When BiMo2O7 in Cmcm, #63 is calculated with r2SCAN+rVV10, the energy of formation is -1.97 eV per atom.
We ran G0W0@r2SCAN+U on trirutile Ta2VO6 (start: r²SCAN+U) and found that its band gap by G0W0 from r2SCAN+U is 1.03 eV, its least direct gap within one spin by G0W0 from r2SCAN+U is 1.03 eV, its splitting of the conduction edge between the spins by G0W0 from r2SCAN+U is 0.00 eV and its splitting of the valence edge between the spins by G0W0 from r2SCAN+U is 0.00 eV.
We ran DFT (r2SCAN) on Ba2Y2S5 in P21/m, #11 and found that its calculated least direct gap is 2.07 eV.
When the CsPt2Al (310) surface in I-42d, #122 is calculated with DFT (r2SCAN), the work function is 2.69 eV.
We ran DFT (r2SCAN) on BaAu2NbS4 in P-1 and found that its energy of formation is -1.10 eV per atom.
We ran DFT (PBEsol) on Co4GeSi in Pbam, #55 and found that its net moment is 0.25 μB per atom.
When Sr3Sm4O9 in R3, #146 is calculated with r2SCANh (remark: 4f moments left out), the net moment is 0.00 μB per atom.
We ran DFT (r2SCAN) on NbBe12 in Fm-3c and found that its volume is 8.9 Å³ per atom.
When LiMgNiFeO4 in I-4m2, #119 is calculated with r2SCAN+U, the volume is 9.0 Å³ per atom.
When AlNbO4 in P2/c, #13 is calculated with DFT (r2SCAN), the density is 5.07 g/cm³ and the cohesive energy is 6.64 eV/atom.
When PrNiSb in F-43m, #216 is calculated with DFT (r2SCAN), the shear modulus is 45 GPa and the Young's modulus is 115 GPa.
When Ba5TbTe3 in P-1 is calculated with DFT (r2SCAN), the volume is 47.7 Å³ per atom.
When Th3Ni3Bi4 in I-43d (temperature: 300) is calculated with DFT (r2SCAN), the lattice thermal conductivity along c at 300 K by the Boltzmann equation in r2SCAN is 3.70 W/(m K).
When CoNiB in P4/mbm, #127 is calculated with DFT (r2SCAN), the density is 8.29 g/cm³, the energy above competing phases is 24 meV/atom, the cohesive energy is 5.41 eV/atom and the states at Fermi level is 0.54 per eV per atom.
When Ca2Gd2O5 in Cmcm, #63 is calculated with DFT (r2SCAN), the volume is 14.4 Å³ per atom.
When CuZnCoFeS4 in I-4, #82 is calculated with r2SCAN+rVV10, the density is 4.25 g/cm³, the energy above competing phases is 27 meV/atom and the cohesive energy is 4.11 eV/atom.
We ran DD-RSH-CAM with spin-orbit coupling on tetragonal LiYO2 and found that its calculated band gap is 7.50 eV.
When SrB2O3(OH)2 in P21 is calculated with r2SCAN+rVV10, quasi-harmonic to first order, the mean linear thermal expansion at 300 K by r2SCAN is 10.8 10⁻⁶/K, the mean linear thermal expansion from 300 to 1000 K by r2SCAN is 13.0 10⁻⁶/K, the mean Grüneisen parameter at 300 K by r2SCAN is 1.10 and the thermal pressure coefficient at 300 K by r2SCAN is 2.70 MPa/K.
When Fe2Rh3Si in P-3m1, #164 is calculated with r2SCAN, harmonic, the lowest optical phonon at Γ (negative if imaginary) by r2SCAN is 88 cm⁻¹, the highest phonon at Γ without the LO shift by r2SCAN is 278 cm⁻¹, the lowest phonon among the waves that double the cell (negative if imaginary) by r2SCAN is 65 cm⁻¹, the most imaginary phonon (negative, or 0 if there is none) by r2SCAN is 0 cm⁻¹, the top of the phonon spectrum by r2SCAN is 319 cm⁻¹ and the mean phonon frequency by r2SCAN is 194 cm⁻¹.
When CsCoFeO4 in Cm, #8 is calculated with hybrid DFT (HSE06), the volume is 19.9 Å³ per atom.
When NbCr4C2N in R-3m, #166 is calculated with DFT (r2SCAN), the largest atomic moment is 2.43 μB, the magnetisation is 0.00 T, the size of the spin polarisation at Fermi level is 0.00 % and the lead of parallel spins over the best other order is -232.6 meV per magnetic atom.
When ScSi in Amm2, #38 is calculated with DFT (r2SCAN), the calculated band gap is 0.00 eV. When ScSi (Cmcm) is measured, the band gap is 0 eV (metallic, no gap).
We ran r2SCAN+rVV10 on the AgCuCdGeSe4 (102) surface in I-4, #82 and found that its surface energy is 0.51 J/m².
When FeTi3N2 in P63/mmc, #194 is calculated with DFT (PBEsol), the bulk modulus is 222 GPa.